r2SCAN run on Li2Cu3Zn [R-3m], (01-12) surface finished: surface energy γ = 1.18 J/m^2
LDA run on D8m pentatungsten trisilicide, (101) facet finished: surface energy γ = 2.56 J/m^2
r2SCAN run on Bi₃SnPd₁₂ [P4/mmm], (112) facet finished: surface energy γ = 1.06 J/m^2
r²SCAN+rVV10 run on gamma-Ti3O5 [C2/c], (001) surface finished: surface energy γ = 1.56 J/m^2
r2SCAN run on eta-Ta₂N₃, (100) facet finished: surface energy γ = 1.77 J/m^2
r²SCAN+rVV10 run on Au₃Nd₃Sb₄ [I4̄3d], (111) facet finished: surface energy γ = 1.20 J/m^2
r2SCAN run on HgSb₂ [P3̄m1], (011̄1) facet (remark: perhaps lowered by a distortion) finished: surface energy γ = 0.27 J/m^2
r2SCAN run on InCuSeS [I2₁2₁2₁], (012) facet finished: surface energy γ = 0.50 J/m^2
r2SCAN run on CuPd₆Mn₂ [P4₂/mnm], (110) facet finished: surface energy γ = 1.67 J/m^2
r2SCAN run on Ru₂ZrHf [Fm3̄m], (100) facet finished: surface energy γ = 2.55 J/m^2
r2SCAN run on Nb₄Ta₄Ag₇LiO₂₄ [I4mm], (114) facet (remark: perhaps lowered by a distortion) finished: surface energy γ = 1.01 J/m^2
r2SCAN run on TiNdLiO₄ [P4/nmm], (001) facet finished: surface energy γ = 1.02 J/m^2